With PBEsol (partly with r²SCAN force constants) + T-matrix and Boltzmann transport, we obtain for Mg on Al's site in wurtzite AlN (P63mc) (charge -1, no free-carrier scattering, 1e20 defects/cm³) (remark: the same calculation in r2SCAN missed its lab check on dopants that give free carriers; the defect's scattering is probably a little low) an average phonon-defect scattering rate at 2 THz due to force-constant changes only of 0.093 ns⁻¹, an average phonon-defect scattering rate at 3 THz due to force-constant changes only of 0.51 ns⁻¹, an average phonon-defect scattering rate at 4 THz due to force-constant changes only of 1.9 ns⁻¹, an average phonon-defect scattering rate at 6 THz due to force-constant changes only of 32 ns⁻¹, an average phonon-defect scattering rate at 8 THz due to force-constant changes only of 39 ns⁻¹ and an average phonon-defect scattering rate at 12 THz due to force-constant changes only of 30 ns⁻¹.